First-principles data

| Compound | Symmetry | Functional | Result |
|---|---|---|---|
| Sc6MnGa2 | No. 189 | r2SCAN meta-GGA | 3d-projected local density of states at the Fermi level per eV per scandium atom 0.69; 3d-projected local density of states at the Fermi level per eV per manganese atom 0.59; 4s-projected local density of states at the Fermi level per eV per gallium atom 0.013; 4p-projected local density of states at the Fermi level per eV per gallium atom 0.26 |
| TaIrAl | No. 189 | r2SCAN meta-GGA | calculated bandgap energy 0.00 eV |
| Fr2NiSe2 | No. 71 | r2SCAN+rVV10 | average electron effective mass 1.60 m₀ |
| Sc2InC MAX phase | - | r2SCAN meta-GGA | ρλ product along the least favorable axis 548 ×10⁻¹⁶ Ω m² |
| C6H12MnO14P2 | No. 2 | r2SCAN+U+rVV10 shifted to the HSE06 gap | threshold energy for direct absorption of 1 per micrometer 4.98 eV; calculated absorption onset energy minus bandgap 1.15 eV; threshold energy for direct absorption of 10 per micrometer 5.06 eV; α_dir(589 nm) 0.00 per μm; theoretical maximum power conversion efficiency of a 0.5 μm thick solar cell from direct absorption 0.0 % |
| CaSc2GaO | No. 123 | r2SCAN meta-GGA | 3d-projected local density of states at the Fermi level per eV per calcium atom 0.26; 3d-projected local density of states at the Fermi level per eV per scandium atom 0.92; 4s-projected local density of states at the Fermi level per eV per gallium atom 0.003; 4p-projected local density of states at the Fermi level per eV per gallium atom 0.013; 2p-projected local density of states at the Fermi level per eV per oxygen atom 0.020 |
| La2Ta3Si4 | No. 14 | r2SCAN meta-GGA | calculated band gap including spin-orbit coupling 0.00 eV |
| C8H3Cl2CuNO4 | No. 14 | HSE06 hybrid DFT | calculated bandgap energy 1.94 eV |
| BaAuIn2Sn | No. 44 | r2SCAN meta-GGA | unscreened free-electron (Drude) plasma energy 4.53 eV; smallest eigenvalue of the unscreened plasma frequency tensor 3.46 eV; lowest plasmon energy ħω_pl 10.79 eV; plasmonic FOM (−Re ε/Im ε) at 633 nm 0.17; solar absorptance α_s (opaque) 38 %; luminous transmittance of a 10 nm thick film 26 % |
| K2Co2PaO6 | No. 1 | r2SCAN+U | hole effective mass at 6 degrees from the crystallographic a direction 1.9 m₀; hole mass 18° off the (010) normal 31 m₀ |
| Fr2NaPuI6 | No. 225 | r2SCAN+U | 6d-projected electron count per Pu site in the occupied bands 2.1; 5f-projected electron count per Pu site in the occupied bands 5.3; centroid of the occupied Pu 5f PDOS (E_VBM = 0) -0.70 eV; 5p-projected electron count per I site in the occupied bands 5.5; centroid of the occupied I 5p PDOS (E_VBM = 0) -1.30 eV |
| CrHf3Te8 | No. 166 | r2SCAN+rVV10 | calculated bandgap energy 0.00 eV |